Computed values

MACE-MPA-0 (machine-learned potential) run on Ti₄N₃O in Cmmm, no. 65 finished: formation energy per atom = -1.99 eV/atom
DFT-PBEsol run on niobium tin bismuth antimonide Nb₄Sn₄BiSb₃ in I4mm, no. 107 finished: formation energy per atom = -0.15 eV/atom
DFT (LDA) run on TiCoIrPt intermetallic in P4₂22, no. 93 (remark: doubtful: it includes the strain energy of another functional's geometry) finished: formation energy per atom = -0.29 eV/atom
DFT-r2SCAN run on magnesium hafnium lead oxide MgHfPb₂O₆ in F4̄3m, no. 216 finished: formation energy per atom = -1.92 eV/atom